Within HSE06, rock-salt MgSe in Fm-3m (carriers: both) is found to have a least vertical distance from the electrons' band to the next, near its edge, in HSE06, up to 5 eV of 2.10 eV, a hole mass in HSE06, in the lightest direction of 0.90 mₑ, a hole mass in HSE06, in the heaviest direction of 0.90 mₑ, an assured density-of-states mass of the holes in HSE06 of 1.48 mₑ, a complexity factor of the holes in HSE06 of 2.1 and an assured complexity factor of the holes in HSE06 of 2.1. Ga4Sc2O9 in No. 12 was studied in HSE06, where its least vertical distance from the electrons' band to the next, near its edge, in HSE06, up to 5 eV equals 1.02 eV. Within HSE06, Ga4BaO7 in No. 149 is found to have a least vertical distance from the electrons' band to the next, near its edge, in HSE06, up to 5 eV of 2.31 eV. Al3GaCaO7 in No. 5 (carriers: electrons) was studied in HSE06, where its least vertical distance from the electrons' band to the next, near its edge, in HSE06, up to 5 eV equals 2.66 eV. Within HSE06, BeSi4O9 in No. 9 is found to have a least vertical distance from the electrons' band to the next, near its edge, in HSE06, up to 5 eV of 1.58 eV. Sn(SO4)2 in Pc (carriers: electrons) was studied in HSE06, where its least vertical distance from the electrons' band to the next, near its edge, in HSE06, up to 5 eV equals 1.94 eV. Within HSE06, Ga2Mg3BaGe2O10Cl2 in No. 2 is found to have a least vertical distance from the electrons' band to the next, near its edge, in HSE06, up to 5 eV of 0.29 eV. Within HSE06, Hf3In2O9 in No. 5 (carriers: electrons) is found to have a least vertical distance from the electrons' band to the next, near its edge, in HSE06, up to 5 eV of 1.71 eV. InPO4 in No. 62 (carriers: electrons) was studied in HSE06, where its least vertical distance from the electrons' band to the next, near its edge, in HSE06, up to 5 eV equals 1.38 eV. Within HSE06, GaMg2PN4 in No. 31 is found to have a least vertical distance from the electrons' band to the next, near its edge, in HSE06, up to 5 eV of 1.41 eV. Within HSE06, Y2GeO5 in No. 15 (carriers: electrons) is found to have a least vertical distance from the electrons' band to the next, near its edge, in HSE06, up to 5 eV of 1.16 eV. Sr6Si2O9Te in Fm-3m was studied in HSE06, where its least vertical distance from the electrons' band to the next, near its edge, in HSE06, up to 5 eV equals 0.26 eV. Within HSE06, AlInO3 in No. 62 is found to have a least vertical distance from the electrons' band to the next, near its edge, in HSE06, up to 5 eV of 0.81 eV. SrSO4 in No. 63 was studied in HSE06, where its least vertical distance from the electrons' band to the next, near its edge, in HSE06, up to 5 eV equals 2.07 eV. Within HSE06, LuAlTe3 in Cmc21 (carriers: electrons) is found to have a least vertical distance from the electrons' band to the next, near its edge, in HSE06, up to 5 eV of 0.29 eV. Within HSE06, Tl2GeO3 in No. 15 (carriers: electrons) is found to have a least vertical distance from the electrons' band to the next, near its edge, in HSE06, up to 5 eV of 0.03 eV.